DFT results

Na2BaSiS4 (I-42m) by DFT-PBEsol → electron effective mass 0.48 m_0
RaTe3 (P-421m) by DFT-PBEsol → electron effective mass 0.20 m_0
NaAgGa2S2Te2 (C2) by DFT (r2SCAN) → electron effective mass 0.18 m_0
Ag2CuSbS4 (I-4) by hybrid DFT (HSE06) → electron effective mass 0.16 m_0
Cs2TeN2 (R-3m) by WC → electron effective mass 1.08 m_0
diindium pentatelluride (I4/m) by DFT-PBEsol → electron effective mass 0.30 m_0
BaNbBiO6 (P312) by PBEsol+U → electron effective mass 0.49 m_0
Ag2HfBr4Cl2 (C2/m) by r2SCAN+rVV10 (remark: doubtful) → electron effective mass 0.91 m_0
Sc4SSeTe4 (Pm) by BEEF-vdW (remark: doubtful) → electron effective mass 0.71 m_0
Al3GaSe8 (P1) by HSE06+D3(BJ) (remark: doubtful) → electron effective mass 0.28 m_0
scheelite lutetium niobate by r2SCAN+D3(BJ) (remark: doubtful) → electron effective mass 2.30 m_0
Mg2Cd2Hg2TeS5 (C2) by DFT (r2SCAN) → electron effective mass 0.15 m_0
PbHg2ZnTe4 (Pmm2) by PBEsol+D3 → electron effective mass 0.18 m_0
BaGaAlTe4 (P4/nbm) by MS1 → electron effective mass 0.29 m_0
Li6SbO5I (F-43m) by DFT (r2SCAN) → electron effective mass 0.51 m_0
Na2HfSO6 (R-3) by MS1 → electron effective mass 0.52 m_0
Pb3CdS2Se2 (R-3m) by TASK → electron effective mass 0.28 m_0
Au2In2S3Se (C2) by DFT (r2SCAN) → electron effective mass 0.51 m_0
PbCd2SSe2 (P-3m1) by optB88-vdW (remark: doubtful: the gap is so narrow that the bands may be inverted) → electron effective mass 0.19 m_0
BeZnSnPbP4 (I-4) by DFT (r2SCAN) (remark: doubtful) → electron effective mass 0.32 m_0
CsLi2N (P1) by DFT-PBEsol → electron effective mass 0.24 m_0
calcium indate (Fd-3m) by MGGAC → electron effective mass 0.32 m_0
ordered Ba0.25Ca0.75S (Cmmm) by DFT-PBEsol (remark: doubtful) → electron effective mass 0.42 m_0
ZnSc2O4 (Fd-3m) by BLYP → electron effective mass 0.42 m_0
MgZn3Hg2S5Se (Cm) by DFT (r2SCAN) → electron effective mass 0.14 m_0
Al2In2P2AsSb (P1) by DFT (r2SCAN) → electron effective mass 0.14 m_0
Ga3Al3Te2SeS3 (P31m) by rVV10 → electron effective mass 0.18 m_0
CaPb2MoO6 (C2/m) by DFT-PBEsol → electron effective mass 0.78 m_0
Na2InSbI6 (R3) by DFT (r2SCAN) (remark: doubtful) → electron effective mass 0.71 m_0
NaAuGeSe2 (P2/c) by DFT (r2SCAN) → electron effective mass 0.38 m_0
ordered MgS0.25Te0.75 (P3m1) by MS1 → electron effective mass 0.28 m_0
MgZn5Se6 (P3m1) by DFT-PBEsol → electron effective mass 0.11 m_0